Calculated properties

According to ωB97M-V/SMD//B3LYP-D4 with no outer waters, [Ti(NH2O)(OH)(H2O)4]²⁺ in aqueous solution (distorted pentagonal bipyramidal, singlet, ligand bound by 1 O on N and 1 amine N; ligand, in any protonation state: hydroxylamine) has a Wiberg bond order from Ti to the ligand's O on N of 0.84, a Wiberg index of the titanium–amine nitrogen bond of 0.53, a Ti–OH Wiberg bond index of 1.16, a WBI_min(Ti–OH2) of 0.32 and a highest Wiberg bond index (WBI) between Ti and a coordinated water molecule of 0.38.